crystal; symmetry; method; result
C₁₀H₁₂N₂O₆S₂; P2₁/c; r²SCAN+rVV10; "nearest neighbours (H–N) 1.03 Å; nearest neighbours (C–H) 1.08 Å; nearest neighbours (C–C) 1.37 Å; nearest neighbours (O–S) 1.46 Å"
LaYCu2O2S2; P4mm; r2SCAN meta-GGA; "nearest neighbours (Y–O) 2.23 Å; nearest neighbours (La–O) 2.36 Å; nearest neighbours (Cu–S) 2.37 Å"
Sr₃Y₃ScTe₈; R3̄m; r²SCAN+rVV10; "nearest neighbours (Sc–Te) 3.02 Å; nearest neighbours (Y–Te) 3.08 Å; nearest neighbours (Sr–Te) 3.25 Å"
MgAg4Al2; R-3m; r2SCAN meta-GGA; "nearest neighbours (Ag–Al) 2.62 Å; nearest neighbours (Mg–Ag) 2.76 Å"
CeRu₄B₄; I4₁/acd; r2SCAN meta-GGA; "nearest neighbours (B–B) 1.79 Å; nearest neighbours (Ru–B) 2.12 Å; nearest neighbours (Ce–Ru) 2.91 Å"
Sc₅ZrAl₆; Immm; r2SCAN meta-GGA; "nearest neighbours (Sc–Al) 2.89 Å; nearest neighbours (Zr–Al) 2.93 Å"
CrCo₇; Fm3̄m; r2SCAN meta-GGA; "nearest neighbours (Co–Co) 2.50 Å; nearest neighbours (Cr–Co) 2.50 Å"
Na₄Ni₇(PO₄)₆; Cm; r²SCAN+U; "nearest neighbours (P–O) 1.50 Å; nearest neighbours (Ni–O) 2.00 Å; nearest neighbours (Na–O) 2.34 Å"
Nb₆PdPt; Pm3̄; r2SCAN meta-GGA; "nearest neighbours (Nb–Nb) 2.57 Å; nearest neighbours (Nb–Pd) 2.89 Å; nearest neighbours (Nb–Pt) 2.89 Å"
Cs₂HgSe₂; Pbam; r²SCAN+rVV10; "nearest neighbours (Hg–Se) 2.43 Å; nearest neighbours (Cs–Se) 3.67 Å"
TaNbSi2Sb2; P4mm; r2SCAN meta-GGA; "nearest neighbours (Si–Si) 2.59 Å; nearest neighbours (Ta–Si) 2.67 Å; nearest neighbours (Nb–Si) 2.68 Å; nearest neighbours (Nb–Sb) 2.84 Å; nearest neighbours (Ta–Sb) 2.84 Å"
MgRhAg; P3m1; r2SCAN meta-GGA; "nearest neighbours (Mg–Rh) 2.67 Å; nearest neighbours (Mg–Ag) 2.73 Å; nearest neighbours (Rh–Ag) 2.73 Å"
C11H15NO7S2V; P-1; r²SCAN+rVV10; "nearest neighbours (H–C) 1.08 Å; nearest neighbours (C–O) 1.23 Å; nearest neighbours (N–C) 1.32 Å; nearest neighbours (O–S) 1.54 Å; nearest neighbours (V–O) 1.61 Å"
Ba₂AgAu₄Ge₃; P4̄m2; r2SCAN meta-GGA; "nearest neighbours (Au–Ge) 2.59 Å; nearest neighbours (Ag–Au) 2.72 Å; nearest neighbours (Ba–Ag) 3.52 Å"
CaGeSi; R3m; r2SCAN meta-GGA; "nearest neighbours (Ge–Si) 2.48 Å; nearest neighbours (Ca–Si) 3.09 Å"
Li3Cr3GeO8; R-3m; r²SCAN+U; "nearest neighbours (Ge–O) 1.90 Å; nearest neighbours (Cr–O) 1.99 Å; nearest neighbours (Li–O) 2.14 Å"